| compound | case | functional | remark | result |
|---|---|---|---|---|
| amorphous SiO2 surface bearing 4.1 OH groups per nm² | reaction C4H11O3Si* + H* → Si(nBu)(OH)3 at a full inhibitor layer of butyltrihydroxysilane (bound by Si(nBu)(OH)3 + H* → SiC4H11O2* + H2O; 2.8 per nm²), 1.45 nm² cell | transition-state theory on optB88-vdW//r2SCAN+rVV10 | r2SCAN+rVV10 missed its lab check on layers' densities and losses; a higher saddle may lie on the way; one patch of a glass that a learned potential made; the saddle covers only part of the step; the slab has a lower form | common logarithm of the net per-site reaction rate in s⁻¹ at 150 °C, competition from other reactions ignored -14.8; common logarithm of the net per-site reaction rate in s⁻¹ at 250 °C, competition from other reactions ignored -8.0; common logarithm of the net per-site reaction rate in s⁻¹ at 350 °C, competition from other reactions ignored -3.4; common logarithm of the net per-site reaction rate in s⁻¹ at 450 °C, competition from other reactions ignored -0.1 |
| amorphous Al2O3 surface bearing 7.2 OH groups per nm² | reaction O-H* + Hf(NMe2)4 → O-Hf(NMe2)3* + HNMe2 (Hf(NMe2)4 = tetrakis(dimethylamido)hafnium) at a full inhibitor layer of acetic acid (bound by AcOH + OH* → C2H3O2* + H2O; 5.4 per nm²), less one molecule per cell,, 1.11 nm² cell, gas at 10 Pa | transition-state theory on optB88-vdW//r2SCAN+rVV10 | not checked against measurements; from a constrained structure, not a true saddle; one patch of a glass that a learned potential made; the reference layer relaxed to a lower form; the slab has a lower form; with estimated vibrations | common logarithm of the net per-site reaction rate in s⁻¹ at 150 °C, competition from other reactions ignored -19.0; common logarithm of the net per-site reaction rate in s⁻¹ at 250 °C, competition from other reactions ignored -16.5; common logarithm of the net per-site reaction rate in s⁻¹ at 350 °C, competition from other reactions ignored -14.8 |
| a-Si3N4 with 4.3 NH2/nm² and 4.3 NH/nm² | reaction N-H* + HfCp(NMe2)3 → N-Hf(C5H5)(NMe2)2* + HNMe2 (HfCp(NMe2)3 = (cyclopentadienyl)tris(dimethylamido)hafnium) at a full inhibitor layer of butyltrihydroxysilane (bound by Si(nBu)(OH)3 + NH2* → SiC4H11O3* + NH3; 3.4 per nm²), less one molecule per cell,, 1.16 nm² cell, gas at 10 Pa | transition-state theory on ωB97M-V//r2SCAN+rVV10 | not checked against measurements; an unconfirmed saddle; its edge-sharing tetrahedra may be unusually reactive; one patch of a glass that a learned potential made; the reference layer relaxed to a lower form; the slab has a lower form; with estimated vibrations | common logarithm of the net per-site reaction rate in s⁻¹ at 150 °C, competition from other reactions ignored -15.3; common logarithm of the net per-site reaction rate in s⁻¹ at 250 °C, competition from other reactions ignored -13.2; common logarithm of the net per-site reaction rate in s⁻¹ at 350 °C, competition from other reactions ignored -11.8 |
| bare Ru(0001) | reaction SiH(NMe2)3 → Si(NMe2)3* + H* (SiH(NMe2)3 = tris(dimethylamino)silane) at a full inhibitor layer of aniline (bound by aniline → C6H6N* + ½ H2; 1.9 per nm²), 1.57 nm² cell, gas at 10 Pa | transition-state theory on rev-vdW-DF2//r2SCAN+rVV10 | not checked against measurements; assumes that the H is carried off; from a constrained structure, not a true saddle; with estimated vibrations | common logarithm of the net per-site reaction rate in s⁻¹ at 150 °C, competition from other reactions ignored 1.0; common logarithm of the net per-site reaction rate in s⁻¹ at 250 °C, competition from other reactions ignored 0.0; common logarithm of the net per-site reaction rate in s⁻¹ at 350 °C, competition from other reactions ignored -0.6 |
| chlorinated (-111) face of monoclinic-phase HfO2 with 2.3 singly coordinated and 6.9 bridging Cl ligands per nm² | reaction Cl* + SiMe3(NMe2) → NMe2* + SiMe3Cl (SiMe3(NMe2) = (dimethylamino)trimethylsilane), 1.31 nm² cell, gas at 10 Pa | transition-state theory on r2SCAN+rVV10 | this method missed its lab check on sticking probabilities; includes the strain of a crowded layer | common logarithm of the net per-site reaction rate in s⁻¹ at 150 °C, competition from other reactions ignored -34.5; common logarithm of the net per-site reaction rate in s⁻¹ at 250 °C, competition from other reactions ignored -28.6; common logarithm of the net per-site reaction rate in s⁻¹ at 350 °C, competition from other reactions ignored -24.5; common logarithm of the net per-site reaction rate in s⁻¹ at 450 °C, competition from other reactions ignored -21.6 |
| bare (110) face of tungsten | reaction [C2H3O2]* + Mo(MeCp)(CO)2(NO) → [C2H3O2]Mo(MeCp)(CO)(NO)* + CO (Mo(MeCp)(CO)2(NO) = dicarbonyl(methylcyclopentadienyl)(nitrosyl)molybdenum) at a full inhibitor layer of acetic acid (bound by AcOH → C2H3O2* + ½ H2; 7.4 per nm²), 1.48 nm² cell, gas at 10 Pa | transition-state theory on optB88-vdW//r2SCAN+rVV10 | not checked against measurements; an unconfirmed saddle; with estimated vibrations | common logarithm of the net per-site reaction rate in s⁻¹ at 150 °C, competition from other reactions ignored -17.8; common logarithm of the net per-site reaction rate in s⁻¹ at 250 °C, competition from other reactions ignored -15.4; common logarithm of the net per-site reaction rate in s⁻¹ at 350 °C, competition from other reactions ignored -13.7 |